## freestanding Hf0.5Zr0.5O2 membrane with (111) faces and 6 cation layers, derived from the polar oIII polymorph (Pca2_1), polar axis c, Hf and Zr in alternate planes, with 1 × (OH⁻ added on the positive face and H⁺ added on the negative face), doped with 1 Ge for Hf per 45 Å² cell, dopants in the outermost cation layer at the polarization's positive face
LDA on r2SCAN+rVV10 geometries results
remark: the same calculation in r2SCAN+rVV10 missed its lab check
Ge segregation energy relative to the film centre, negative when favourable: -0.750 eV per Ge